tetragonal CoCu5Al (100) in No. 107, 5.2 Å film by HSE06 -> computed bandgap 0.00 eV
monoclinic Ag2Te2Se (100) in No. 12, 13.8 Å film by r²SCAN -> computed bandgap 0.00 eV
monoclinic HfZrVS6 in No. 8, sheet, 1 layer by HSEsol -> computed bandgap 0.91 eV
tetragonal CaCo2P2 (100) in No. 129, 11.5 Å film by HISS -> computed bandgap 0.00 eV
trigonal Ga4NP2Sb in No. 156 by HSE06 -> computed bandgap 0.00 eV
TaRu in P4/mmm by PBEsol+DMFT -> computed bandgap 0.00 eV
rhombohedral Ti2Pt3Zn2 in No. 166 by HSE06 -> computed bandgap 0.00 eV
monoclinic Ti2Nb3N5 (010) in No. 12, 6.5 Å film by HSE06 -> computed bandgap 0.00 eV
rhombohedral InSbO3 in No. 148, sheet, 2 layers by HSE06+D3(BJ) -> computed bandgap 4.33 eV
monoclinic ordered SnS0.5Se1.5 in No. 10, sheet, 1 layer by HSE06 -> computed bandgap 1.57 eV
PtAg3 in Pm-3m, (311) surface, 4.8 Å film by HSE06 -> computed bandgap 0.00 eV
hexagonal CaY3 (11-20) in No. 187, 7.2 Å film by HSE06 -> computed bandgap 0.00 eV
monoclinic PbCdSn2S4 in No. 12 by CAM-B3LYP -> computed bandgap 3.16 eV
monoclinic Bi2S2Te in No. 12 by PBEsol0 -> computed bandgap 2.51 eV
orthorhombic Ca2MgO3 (010) in No. 71, 11.6 Å film by HSE06 -> computed bandgap 4.20 eV
Y3Sc7, (100) film, about 8 Å thick ({110} on the underlying cubic axes) by HSE06 -> computed bandgap 0.00 eV
hexagonal ZrNi2Sn (10-10) in No. 194, 7.3 Å film by HSE06 -> computed bandgap 0.00 eV [experiment: bulk ZrNi2Sn (Heusler, Fm-3m): band gap = 0 eV (a metal, no gap)]
ZrNbCAs in P-3m1, (11-20) surface, 5.0 Å film by r²SCAN -> computed bandgap 0.00 eV
trigonal Y3Co2 (0001) in No. 164, 11.6 Å film by LDA -> computed bandgap 0.00 eV
Pt3TiTeSe7 in Cm, sheet, 2 layers by optB88-vdW (remark: doubtful: the gap is so narrow that the bands may be crossed or inverted) -> computed bandgap 0.06 eV
monoclinic CaAuBiSe3 (010) in No. 11, 8.1 Å film by HSE06 -> computed bandgap 1.83 eV
monoclinic SrZnSn2 (010) in No. 11, 4.5 Å film by r²SCAN+SOC -> computed bandgap 0.00 eV
orthorhombic CuMoO4 (copper molybdate) in No. 63 by HSE06 -> computed bandgap 3.42 eV
Ga4AlN2P3 in R3m, (11-20) surface, 7.2 Å film by HSE12s -> computed bandgap 1.99 eV
rhombohedral La2IrAg (11-20) in No. 166, 6.3 Å film by r²SCAN+SOC -> computed bandgap 0.00 eV
rhombohedral Ni3Ge2 (10-11) in No. 166, 8.3 Å film by HISS -> computed bandgap 0.00 eV
HfPtGe in P-62m by HISS -> computed bandgap 0.00 eV
monoclinic RhSbS3 in No. 11, sheet, 2 layers by HISS -> computed bandgap 1.23 eV
tetragonal Ni2AuIn (100) in No. 119, 3.8 Å film by r²SCAN -> computed bandgap 0.00 eV
tetragonal perovskite potassium manganese fluoride in No. 140 by HSE06 (remark: not the ground state) -> computed bandgap 3.90 eV
trigonal Nb2C (diniobium carbide) in No. 164, (11-20) surface, 6.2 Å film by r²SCAN -> computed bandgap 0.00 eV [experiment: bulk NbC0.5 (alloy, orthorhombic): band gap = 0 eV (a metal, no gap)]
tetragonal ordered Hf0.5Ti1.5P (100) in No. 107, 5.4 Å film by r²SCAN+SOC -> computed bandgap 0.00 eV